exit-channel complex of the gas-phase protolysis Ti(CH₃CH(CH₃)O)4 + HI ⟶ Ti(CH₃CH(CH₃)O)3I + CH₃CH(CH₃)OH, spin multiplicity 1
functional: ωB97X-D3(BJ)
H-O distance (bond that the reaction forms): 0.97 Å
H-O Mayer bond order (bond that the reaction forms): 0.91

glassy SnO₂, one He atom, at one cell's bottleneck, in a ring of 5 Sn and 5 O atoms, centred 1.44 Å from the nearest atom of the undisturbed glass, closest contact He to O 1.98 Å
functional: r²SCAN on r²SCAN+rVV10 geometries
remark: not checked against measurements; a learned potential made the glass
barrier to permeation (highest point of the easiest path through the glass, relative to the free gas): 1.75 eV
barrier to diffusion (highest point of the easiest path through the glass, relative to the lowest site): 1.71 eV